Hf3Ti2Os3 (space group P63/mcm)
functional: r2SCAN
ρ$_{calc}$: 14.40 g/cm3
cohesion energy: 7.10 eV per atom
D(E$_F$): 0.80 per eV per atom

MgPdPtCu (space group I4/mmm)
functional: r2SCAN
ρ$_{calc}$: 11.31 g/cm3
E$_{hull}$ (compound itself excluded from the hull): 4 meV/atom
cohesion energy: 4.36 eV per atom
D(E$_F$): 0.35 per eV per atom

NbV2B6 (space group P6/mmm)
functional: PBE
ρ$_{calc}$: 5.75 g/cm3
E$_{hull}$ (compound itself excluded from the hull): 9 meV/atom
cohesion energy: 6.87 eV per atom
D(E$_F$): 0.39 per eV per atom

Pd3Ga (space group I4/mmm)
functional: PBE
ρ$_{calc}$: 10.70 g/cm3
E$_{hull}$ (compound itself excluded from the hull): 36 meV/atom
cohesion energy: 3.90 eV per atom
D(E$_F$): 0.42 per eV per atom